With DFT-r2SCAN, we obtain for a neutral Zn vacancy (site 6 of 6) in Zn6S2SeTe3 [Cm] (36-atom cell, from the pure elements) a defect formation enthalpy ΔH$_f$ of 2.48 eV.

Calculations on neutral antisite S on the Se sublattice (SSe) in WMo$_3$S$_6$Se$_2$ [Imm2] (vs. pure elements, 24 atoms/cell) with DFT-r2SCAN (remark: doubtful: it includes the strain energy of another functional's geometry) yield a defect formation enthalpy ΔH$_f$ of -0.51 eV.

Calculations on neutral antisite Rh on the Y sublattice (RhY) in Y$_3$Rh$_2$AgIn$_3$ [P31m] (vs. pure elements, 27 atoms/cell) with SevenNet-0 (machine-learned potential) yield a defect formation enthalpy ΔH$_f$ of 1.98 eV.

With SevenNet-l3i5 (machine-learned potential), we obtain for a neutral Li interstitial in GdSF [P4/nmm] (24-atom cell, from the pure elements) a defect formation enthalpy ΔH$_f$ of 0.68 eV.

Calculations on a neutral Br vacancy (site 2 of 3) in TiBr2I [Amm2] (32-atom cell, from the pure elements) with SevenNet-l3i5 (machine-learned potential) (remark: doubtful: it includes the strain energy of another functional's geometry) yield a defect formation enthalpy ΔH$_f$ of 1.93 eV.

Calculations on a neutral La vacancy (VLa) in La$_2$Co$_2$Si [R$\bar{3}$m] (vs. pure elements, 35 atoms/cell) with DFT-r2SCAN yield a defect formation enthalpy ΔH$_f$ of 2.35 eV.

Calculations on a neutral Rh interstitial (Rh$_\text{i}$) in Zr$_2$TiRh$_3$ [Immm] (vs. pure elements, 36 atoms/cell) with r²SCAN+rVV10 (remark: doubtful: it includes the strain energy of another functional's geometry) yield a defect formation enthalpy ΔH$_f$ of 2.65 eV.

Calculations on a neutral Nb vacancy (VNb) in Nb$_4$ZnSi [P4/mcc] (vs. pure elements, 24 atoms/cell) with DFT-r2SCAN yield a defect formation enthalpy ΔH$_f$ of 3.40 eV.

With DFT-r2SCAN, we obtain for a neutral As vacancy (VAs) (9-fold site) in HfZrGe$_2$As$_2$ [P4mm] (vs. pure elements, 24 atoms/cell) a defect formation enthalpy ΔH$_f$ of 2.32 eV.

With DFT-PBEsol, we obtain for neutral antisite Co on the Ti sublattice (CoTi) in ScTi$_2$Co$_3$ [P4/mmm] (vs. pure elements, 24 atoms/cell) a defect formation enthalpy ΔH$_f$ of 1.48 eV.

Calculations on neutral antisite Ge on the Ga sublattice (GeGa) in Ca$_5$GaGe$_2$ [I4/mcm] (vs. pure elements, 32 atoms/cell) with SCAN (remark: doubtful: it includes the strain energy of another functional's geometry) yield a defect formation enthalpy ΔH$_f$ of -0.80 eV.

With DFT-HSE06, we obtain for a neutral Y vacancy (VY) in YPt$_2$Zn [P4/mmm] (vs. pure elements, 32 atoms/cell) (remark: doubtful: it includes the strain energy of another functional's geometry) a defect formation enthalpy ΔH$_f$ of 3.90 eV.

With DFT-r2SCAN, we obtain for a neutral Cu vacancy (VCu) (site 2 of 3) in Cu$_3$Zn [C2/m] (32-atom cell, Zn-rich growth conditions) a defect formation enthalpy ΔH$_f$ of 0.84 eV.

Calculations on a neutral Hf vacancy in HfZr3NbN5 [I4mm] (50-atom cell, from the pure elements) with DFT-r2SCAN (remark: doubtful: the cells may differ in a second way, such as a distortion that only some of them made, so their differences needn't come from the stated change) yield a defect formation enthalpy ΔH$_f$ of 1.93 eV.

Calculations on neutral antisite Ca on the Mg sublattice (CaMg) (next to 2 Ca, 3 In and 5 Mg) in Ca$_3$Mg$_7$In$_4$ [P$\bar{1}$] (vs. pure elements, 28 atoms/cell) with DFT-HSE06 (remark: doubtful: it includes the strain energy of another functional's geometry) yield a defect formation enthalpy ΔH$_f$ of 0.36 eV.

Calculations on a neutral C vacancy (Vac$_\text{C}$) in Nb$_4$V$_2$CN$_5$ [P3m1] (vs. pure elements, 48 atoms/cell) with DFT-HSE06 (remark: doubtful: it includes the strain energy of another functional's geometry) yield a defect formation enthalpy ΔH$_f$ of 1.56 eV.

Calculations on a neutral Sb vacancy (VSb) (site 3 of 10) in ordered In$_{0.1}$Al$_{0.9}$Sb [P1] (vs. pure elements, 40 atoms/cell) with AM05 (remark: doubtful: it includes the strain energy of another functional's geometry) yield a defect formation enthalpy ΔH$_f$ of 3.13 eV.

With PET-MAD-S 1.6 (machine-learned potential), we obtain for neutral antisite Mo on the W sublattice (Mo$_\text{W}$) in VWMoRu [F$\bar{4}$3m] (vs. pure elements, 32 atoms/cell) a defect formation enthalpy ΔH$_f$ of -0.01 eV.

With DFT-HSE06, we obtain for a neutral Mg vacancy (VMg) (site 2 of 2) in Mg$_2$Zn$_3$SSe$_4$ [R3m] (vs. pure elements, 40 atoms/cell) (remark: doubtful: it includes the strain energy of another functional's geometry) a defect formation enthalpy ΔH$_f$ of 5.48 eV.

With vdW-DF, we obtain for a neutral Ag interstitial (Ag$_\text{i}$) in AuAgF$_6$ [P312] (vs. pure elements, 24 atoms/cell) (remark: doubtful: it includes the strain energy of another functional's geometry) a defect formation enthalpy ΔH$_f$ of -1.00 eV.

With MS1, we obtain for a neutral In vacancy (VIn) in La$_6$In$_2$O [Fm$\bar{3}$m] (vs. pure elements, 36 atoms/cell) (remark: doubtful: it includes the strain energy of another functional's geometry) a defect formation enthalpy ΔH$_f$ of 3.28 eV.

Calculations on a neutral Nb interstitial (Nb$_\text{i}$) in Nb$_{10}$Si$_6$C [P$\bar{3}$1m] (vs. pure elements, 34 atoms/cell) with DFT-PBEsol yield a defect formation enthalpy ΔH$_f$ of 5.00 eV.

Calculations on a neutral Sn vacancy (VSn) (3-fold site) in PbSn$_2$ZnS$_4$ [Cm] (vs. pure elements, 32 atoms/cell) with PBEsol+D3(BJ) (remark: doubtful: it includes the strain energy of another functional's geometry) yield a defect formation enthalpy ΔH$_f$ of 2.34 eV.

Calculations on a neutral Cu vacancy (VCu) in Cu$_2$Ni$_3$Ge$_2$ [R$\bar{3}$m] (vs. pure elements, 28 atoms/cell) with DFT (LDA) (remark: doubtful: it includes the strain energy of another functional's geometry) yield a defect formation enthalpy ΔH$_f$ of 0.99 eV.